Cu₃Sn (#59) was studied in PBEsol, where its density of states within about 0.2 eV of the Fermi energy equals 0.261 states/eV per atom.